[optB88-vdW//rev-vdW-DF2] CH3C overlayer on CoSi(100) with both Co and Si exposed, supercell area of 1.17 nm² (remark: not checked against measurements; the surface itself rearranges; lies above a mixture of thinner and denser layers in rev-vdW-DF2): mean formation energy per adsorbate (9.4 per nm², against CH4(g) and H2(g)) = 2.51 eV
[harmonic transition-state theory on r2SCAN+rVV10//rev-vdW-DF2] the reaction Mo(CH3)Cl* → MoCl* + CH3* on Mo(110) (remark: the same calculation in rev-vdW-DF2 missed its lab check on barriers): log10 of the forward rate constant in s⁻¹ (200 °C) = 4.4, log10 of the forward rate constant in s⁻¹ (300 °C) = 5.8, log10 of the forward rate constant in s⁻¹ (400 °C) = 6.8, log10 of the backward rate constant in s⁻¹ (300 °C, per site at unit coverages) = 6.4
[unimolecular rate theory on CCSD(T)//PBE0-D3(BJ)] gaseous Ni(dmap)2, 10 Pa in 100 Pa of N2, dmap: 1-dimethylamino-2-propoxide (remark: the same calculation in ωB97M-V missed its lab check on main-group rates; faster routes may be missing; the fastest channel needs a change of spin, so may be far slower; a ground state's spin is unsure): log10 of the total one-step unimolecular decomposition rate in s⁻¹ (100 °C) = -14.8, log10 of the total one-step unimolecular decomposition rate in s⁻¹ (200 °C) = -6.8, log10 of the total one-step unimolecular decomposition rate in s⁻¹ (300 °C) = -1.6, log10 of the total one-step unimolecular decomposition rate in s⁻¹ (400 °C) = 0.8, temperature at which the total one-step unimolecular decomposition rate reaches 0.01 s⁻¹ = 290 °C
[r2SCAN ΔSCF] a-InGaZnO4 (cooling rate 3 K/ps), Zn atom (neighbours O at 1.92, 2.13 and 2.14 Å; H at 1.64 Å; nearest metal In at 2.95 Å; 1.64 Å from the defect) at an O vacancy holding one H (charge +1; as H on metal; the missing O was bonded to 1 In, 1 Ga and 2 Zn; nearest metals Zn at 1.8 Å, In at 2.2 Å, Zn at 2.3 Å, Zn at 3.0 Å and Ga at 3.1 Å) (remark: not checked against measurements; a learned potential made the glass; without the cell's charged background, about 0.2 eV higher per unit of positive charge): core-level Zn 2p binding-energy shift (relative to its element's mean in the defect-free film) = 0.31 eV
[ωB97M-V/SMD//B3LYP-D4 with no outer waters] the aqueous conversion of [TiO(OH)4]²⁻ (distorted square pyramidal, singlet) to [TiO2(OH)2]²⁻ (tetrahedral, singlet), balanced by liquid water (remark: not checked against measurements): standard Gibbs energy change at 25 °C = 20.9 kJ/mol
[rev-vdW-DF2//r2SCAN+rVV10] fluorinated hexagonal wurtzite (P6_3mc) ZnO(10-10) with 11.9 F/nm², reaction Zn* + F* + HI(g) → ZnI* + HF(g) at a top Zn atom (originally bonded to 4 F and 1 O), 1.34 nm² supercell (remark: not checked against measurements; the surface is metastable, as it has a lower form): reaction energy of the ligand's uptake = -0.83 eV
[r2SCAN+rVV10] pristine NiAl(110), reaction MoO2Cl2 → MoOCl2* + O*, surface cell area 0.92 nm² (remark: this method missed its lab check on barriers; a structure isn't fully relaxed; other bonds change too): activation barrier (from the adsorbed state) = 0.60 eV
[r2SCAN+rVV10] Si(100)-(2×1), with one Cl on each dimer atom, etch step H(g) → H (on its neighbour Si), with the surface's Si-Si parted (the first reaction of H• near the Si-Si back bond of (*Si)2(*SiCl)SiCl), 1.18 nm² cell (remark: not checked against measurements): adsorption energy before reaction (negative if bound) = -0.07 eV, reaction energy (from the separated reactants to the product) = -1.01 eV